CaY2GeCl4 in P-3m1, gap: G0W0, wavelength: 1064, thickness: 500; r²SCAN with independent particles and G0W0's gap, at 1064 nm; sub-direct-gap refractive index n(1064 nm) 3.03; birefringence Δn at 1064 nm for a photon energy below the direct gap 1.074